1T-HfTe₂ (external pressure of 0.5 GPa) was studied in rMS-RPBEl, where its average DOS within approximately ±0.2 eV of the Fermi level equals 0.259 states/eV per atom and its Fermi velocity averaged over the Fermi surface equals 4.308 10⁵ m/s. tetragonal TaGa₂Al (space group I4/mmm, #139) was studied in hybrid DFT (HSE06), where its average DOS within approximately ±0.2 eV of the Fermi level equals 0.119 states/eV per atom, its arithmetic mean of the Voigt and Reuss shear moduli equals 104.1 GPa, its VRH-averaged elastic modulus E equals 250.7 GPa, its elastic constant C11 equals 272.9 GPa, its elastic constant C12 equals 90.02 GPa and its elastic constant C13 equals 64.86 GPa. trigonal HfZr₃C₂As₂ (space group P3m1, #156) was studied in vdW-DF3-opt1, where its average DOS within approximately ±0.2 eV of the Fermi level equals 0.554 states/eV per atom. Within DFT (r2SCAN), tetragonal Ti₂PdNi₃Al₂ (space group P4̄m2, #115) ([001], [100] shear strain component = +4.5%) is found to have an average DOS within approximately ±0.2 eV of the Fermi level of 0.728 states/eV per atom, an energy relative to the unstrained structure of 6.074 meV atom⁻¹ and a shearing stress (τ) of 3.635 GPa. Pt2Zn2Sn (space group P-3m1) was studied in r²SCAN+SOC, where its average DOS within approximately ±0.2 eV of the Fermi level equals 0.371 states/eV per atom. CoB (space group Pnma) (+1.6% biaxial strain in the (001) plane, other dimensions held) was studied in rev-vdW-DF2, where its average DOS within approximately ±0.2 eV of the Fermi level equals 0.252 states/eV per atom, its energy relative to the unstrained structure equals 8.002 meV atom⁻¹ and its half-trace of the in-plane stress tensor (compression negative) equals 10.18 GPa. hexagonal TiMoSe₄ (space group P6̄m2, #187) was studied in PBEsol+SOC, where its average DOS within approximately ±0.2 eV of the Fermi level equals 0.270 states/eV per atom. Within r²SCAN-L, HfCuIn (space group P63/mmc) is found to have an average DOS within approximately ±0.2 eV of the Fermi level of 0.749 states/eV per atom. tetragonal Ta₂W (space group P4/nmm, #129) was studied in DFT (PBEsol), where its average DOS within approximately ±0.2 eV of the Fermi level equals 0.836 states/eV per atom. Within r²SCAN+rVV10, orthorhombic La₂NiZnSi₂ (space group Pmm2, #25) (lattice fixed to that of Y₂NiZnSi₂) is found to have an average DOS within approximately ±0.2 eV of the Fermi level of 0.590 states/eV per atom. Ta2WTi2C5 (space group P3m1) was studied in DFT (r2SCAN), where its average DOS within approximately ±0.2 eV of the Fermi level equals 0.492 states/eV per atom. rhombohedral Nb₂GaP (space group R3̄m, #166) was studied in WC, where its average DOS within approximately ±0.2 eV of the Fermi level equals 0.597 states/eV per atom and its Fermi velocity averaged over the Fermi surface equals 4.111 10⁵ m/s.